Computed values

Pd2Si in P-62m, Ge on Si's site, the lowest of the inequivalent sites, rich limits set by the pure elements or spontaneous vacancies, ignoring other compounds
functional: RPBE on r2SCAN geometries
remark: not checked against measurements
dissolution energy of Ge from bulk Ge (Pd-rich): -1.63 eV
dissolution energy of Ge from bulk Ge (Si-rich): 0.36 eV

cubic tantalum carbide in Fm-3m, cubic, I bound to the C vacancy, 6 Ta and 12 C around I, counting C vacancy formation relative to pure C, I supplied by HI with loss of H2
functional: DFT (r2SCAN)
remark: not checked against measurements; the small cell strains the trapped impurity, raising its energy
solution energy E_sol excluding zero-point energy: 9.52 eV
dissolution energy including zero-point vibrational energy: 9.55 eV

hexagonal molybdenum monocarbide in P-6m2, hexagonal, Fe(Mo) defect
functional: RPBE on r2SCAN geometries
remark: not checked against measurements
heat of solution of iron (references: bulk Fe and bulk Mo): 1.70 eV

tetragonal Ti2CN in I4_1/amd, tetragonal, Cd(i) defect, chemically ordered alloy
functional: optB86b-vdW on r2SCAN geometries
remark: not checked against measurements; it pushes an atom of N off its site
heat of solution of Cd from bulk cadmium: 11.56 eV

cubic nickel disilicide in Fm-3m, cubic, C(i) defect, ground-state configuration, C adjacent to 3 Si and 1 Ni, for CH4 reacting to give dissolved C and free H2
functional: r2SCAN+rVV10 on rescaled r2SCAN geometries
remark: not checked against measurements
solution energy E_sol excluding zero-point energy: 4.72 eV
dissolution energy with r2SCAN zero-point correction: 4.18 eV

orthorhombic titanium monosilicide in Pnma, orthorhombic, Ga(Si) defect, rich limits from the elemental reference phases or the onset of spontaneous vacancy formation, neglecting secondary compound phases
functional: DFT (r2SCAN)
remark: not checked against measurements
dissolution energy of Ga from bulk Ga (Ti-rich): -1.08 eV
dissolution energy of Ga from bulk Ga (Si-rich): 0.53 eV

non-crystalline Y2O3, one H2 molecule, most stable site in a single supercell, center 2.28 Å from the nearest unperturbed host atom, shortest guest–host distance d(H–O) = 2.05 Å
functional: PBE0-D3(BJ) on r2SCAN+rVV10 geometries
remark: not checked against measurements; a learned potential made the glass; for the intact gas, which may also react with the glass
solution energy (relative to the free gas, negative if bound): -0.02 eV

cubic tungsten in Pm-3n, cubic, Y(W) defect, lowest-energy inequivalent site
functional: optB86b-vdW on r2SCAN geometries
remark: not checked against measurements
heat of solution of Y from bulk yttrium: 2.21 eV

TaN in No. 187, Au-on-N substitution, element-rich limits at μ_i = μ_i(pure element) or where a vacancy formation energy reaches zero, other compounds neglected
functional: DFT (r2SCAN)
remark: not checked against measurements; may not be converged with the cell's size
dissolution energy of Au from bulk Au (Ta-rich): 9.58 eV
dissolution energy of Au from bulk Au (N-rich): 12.23 eV

cubic trinickel silicide in Pm-3m, cubic, Co(Ni) defect, rich limits from the elemental reference phases or the onset of spontaneous vacancy formation, neglecting secondary compound phases
functional: RPBE on r2SCAN geometries
remark: not checked against measurements
dissolution energy of Co from bulk Co (Ni-rich): 0.37 eV
dissolution energy of Co from bulk Co (Si-rich): -0.20 eV

cubic hafnium nitride in Fm-3m, cubic, Cd(N) defect
functional: PBEsol on r2SCAN geometries
remark: not checked against measurements
solution energy of Cd relative to bulk Cd and N2: 10.30 eV

non-crystalline Sc2O3, one H2 molecule, most stable site in a single supercell, center 1.95 Å from the nearest unperturbed host atom, shortest guest–host distance d(H–O) = 1.85 Å
functional: rev-vdW-DF2 on r2SCAN+rVV10 geometries
remark: not checked against measurements; a learned potential made the glass; bonds of the glass change; for the intact gas, which may also react with the glass
solution energy (relative to the free gas, negative if bound): 0.76 eV

cubic AlSc in Pm-3m, cubic, Cd(Sc) defect
functional: optB86b-vdW on r2SCAN geometries
remark: not checked against measurements
heat of solution of cadmium (references: bulk Cd and bulk Sc): 1.21 eV

an extra Ta atom in amorphous Si3N4, charge +1, Fermi level at mid-gap, mean over cells' lowest sites
functional: DFT (r2SCAN)
remark: not checked against measurements; a learned potential made the glass; the guest binds to a flaw of the glass in some cells
insertion energy relative to bulk Ta: 1.40 eV
solution energy relative to a free Ta atom: -6.52 eV

trigonal ditungsten carbide in P-31m, trigonal, K(W) defect, rich limits from the elemental reference phases or the onset of spontaneous vacancy formation, neglecting secondary compound phases
functional: RPBE on r2SCAN geometries
remark: not checked against measurements
dissolution energy of K from bulk K (W-rich): 5.53 eV
dissolution energy of K from bulk K (C-rich): 5.48 eV

cubic titanium carbide in Fm-3m, cubic, Cl bound to the C vacancy, Cl with 6 Ti and 12 C neighbors, including C vacancy formation, chemical potentials from gaseous Cl2 for Cl and the pure element for C
functional: DFT (r2SCAN)
remark: not checked against measurements
solution energy E_sol excluding zero-point energy: 0.37 eV
dissolution energy including zero-point vibrational energy: 0.42 eV